{"compound": "CrB-type ThRu", "method": "DFT (r2SCAN)", "mean interband contribution to Im ε between 800 and 2500 nm": 52.4, "volume-normalized absorption cross-section of a small spherical particle in water, averaged over λ = 700–1350 nm [μm² per μm³]": 3.3, "volume-normalized absorption cross-section of a small spherical particle in water, averaged over λ = 400–700 nm [μm² per μm³]": 9.8}
{"compound": "ordered Ga0.375Al0.625", "space_group": "Cmmm", "method": "DFT (r2SCAN)", "mean interband contribution to Im ε between 800 and 2500 nm": 53.2, "volume-normalized absorption cross-section of a small spherical particle in water, averaged over λ = 700–1350 nm [μm² per μm³]": 0.7, "volume-normalized absorption cross-section of a small spherical particle in water, averaged over λ = 400–700 nm [μm² per μm³]": 1.9}
{"compound": "Li2MgPt", "space_group": "F-43m", "method": "DFT (r2SCAN)", "mean interband contribution to Im ε between 800 and 2500 nm": 31.0, "volume-normalized absorption cross-section of a small spherical particle in water, averaged over λ = 700–1350 nm [μm² per μm³]": 3.4, "volume-normalized absorption cross-section of a small spherical particle in water, averaged over λ = 400–700 nm [μm² per μm³]": 25.5}
{"compound": "ordered Mg0.2Zn0.8Ag", "space_group": "C2/m", "method": "DFT (r2SCAN)", "mean interband contribution to Im ε between 800 and 2500 nm": 60.2, "volume-normalized absorption cross-section of a small spherical particle in water, averaged over λ = 700–1350 nm [μm² per μm³]": 2.6, "volume-normalized absorption cross-section of a small spherical particle in water, averaged over λ = 400–700 nm [μm² per μm³]": 12.2}
{"compound": "Sn12As2P7", "space_group": "P3m1", "method": "DFT (r2SCAN)", "mean interband contribution to Im ε between 800 and 2500 nm": 73.9, "volume-normalized absorption cross-section of a small spherical particle in water, averaged over λ = 700–1350 nm [μm² per μm³]": 3.2, "volume-normalized absorption cross-section of a small spherical particle in water, averaged over λ = 400–700 nm [μm² per μm³]": 8.3}
{"compound": "Mg2Ru2Ge", "space_group": "P4/mbm", "method": "DFT (r2SCAN)", "mean interband contribution to Im ε between 800 and 2500 nm": 16.7, "volume-normalized absorption cross-section of a small spherical particle in water, averaged over λ = 700–1350 nm [μm² per μm³]": 4.0, "volume-normalized absorption cross-section of a small spherical particle in water, averaged over λ = 400–700 nm [μm² per μm³]": 18.1}
{"compound": "MgCu4In", "space_group": "F-43m", "method": "DFT (r2SCAN)", "mean interband contribution to Im ε between 800 and 2500 nm": 22.5, "volume-normalized absorption cross-section of a small spherical particle in water, averaged over λ = 700–1350 nm [μm² per μm³]": 6.2, "volume-normalized absorption cross-section of a small spherical particle in water, averaged over λ = 400–700 nm [μm² per μm³]": 14.1}
{"compound": "Ca2Pd2Ge", "space_group": "Fdd2", "method": "DFT (r2SCAN)", "mean interband contribution to Im ε between 800 and 2500 nm": 38.0, "volume-normalized absorption cross-section of a small spherical particle in water, averaged over λ = 700–1350 nm [μm² per μm³]": 4.9, "volume-normalized absorption cross-section of a small spherical particle in water, averaged over λ = 400–700 nm [μm² per μm³]": 24.6}
{"compound": "Sr4NiAu", "space_group": "Pmc2_1", "method": "DFT (r2SCAN)", "mean interband contribution to Im ε between 800 and 2500 nm": 30.4, "volume-normalized absorption cross-section of a small spherical particle in water, averaged over λ = 700–1350 nm [μm² per μm³]": 6.0, "volume-normalized absorption cross-section of a small spherical particle in water, averaged over λ = 400–700 nm [μm² per μm³]": 38.5}
{"compound": "CaNiCd2", "space_group": "Cmcm", "method": "DFT (r2SCAN)", "mean interband contribution to Im ε between 800 and 2500 nm": 35.2, "volume-normalized absorption cross-section of a small spherical particle in water, averaged over λ = 700–1350 nm [μm² per μm³]": 5.1, "volume-normalized absorption cross-section of a small spherical particle in water, averaged over λ = 400–700 nm [μm² per μm³]": 22.2}
{"compound": "SrPd2Ge2", "space_group": "I4/mmm", "method": "DFT (r2SCAN)", "mean interband contribution to Im ε between 800 and 2500 nm": 19.0, "volume-normalized absorption cross-section of a small spherical particle in water, averaged over λ = 700–1350 nm [μm² per μm³]": 8.5, "volume-normalized absorption cross-section of a small spherical particle in water, averaged over λ = 400–700 nm [μm² per μm³]": 27.7}
{"compound": "CaNiCu4", "space_group": "P-6m2", "method": "DFT (r2SCAN)", "mean interband contribution to Im ε between 800 and 2500 nm": 35.9, "volume-normalized absorption cross-section of a small spherical particle in water, averaged over λ = 700–1350 nm [μm² per μm³]": 5.4, "volume-normalized absorption cross-section of a small spherical particle in water, averaged over λ = 400–700 nm [μm² per μm³]": 20.0}
{"compound": "LiNiAl2", "space_group": "Fm-3m", "method": "DFT (r2SCAN)", "mean interband contribution to Im ε between 800 and 2500 nm": 8.0, "volume-normalized absorption cross-section of a small spherical particle in water, averaged over λ = 700–1350 nm [μm² per μm³]": 14.4, "volume-normalized absorption cross-section of a small spherical particle in water, averaged over λ = 400–700 nm [μm² per μm³]": 9.5}
{"compound": "LiY2Ti2O5S2", "space_group": "Immm", "method": "DFT (r2SCAN)", "mean interband contribution to Im ε between 800 and 2500 nm": 2.8, "volume-normalized absorption cross-section of a small spherical particle in water, averaged over λ = 700–1350 nm [μm² per μm³]": 7.8, "volume-normalized absorption cross-section of a small spherical particle in water, averaged over λ = 400–700 nm [μm² per μm³]": 1.2}
{"compound": "SrNiIn2", "space_group": "Cmcm", "method": "DFT (r2SCAN)", "mean interband contribution to Im ε between 800 and 2500 nm": 31.2, "volume-normalized absorption cross-section of a small spherical particle in water, averaged over λ = 700–1350 nm [μm² per μm³]": 7.4, "volume-normalized absorption cross-section of a small spherical particle in water, averaged over λ = 400–700 nm [μm² per μm³]": 18.3}
{"compound": "Ca2Ru2Si", "space_group": "Immm", "method": "DFT (r2SCAN)", "mean interband contribution to Im ε between 800 and 2500 nm": 31.7, "volume-normalized absorption cross-section of a small spherical particle in water, averaged over λ = 700–1350 nm [μm² per μm³]": 4.3, "volume-normalized absorption cross-section of a small spherical particle in water, averaged over λ = 400–700 nm [μm² per μm³]": 16.7}